According to r2SCAN+rVV10, a single layer of SnS-type SnS (subjected to -2% biaxial strain, after structural optimization of a polar input geometry) (remark: not checked against measurements) has a length of the shortest Sn–S bond at the 5-coordinated Sn site of 2.57 Å and a maximum Sn–S bond length for Sn with coordination number 5 of 3.20 Å.